[SevenNet-0 (machine-learned potential)] Li₆NBr₃ (#225), under 4 GPa (remark: without LO-TO splitting): highest Γ-point phonon frequency = 661 cm^-1
[r2SCAN] HfGeO₄ (#115) (remark: without LO-TO splitting): highest Γ-point phonon frequency = 740 cm^-1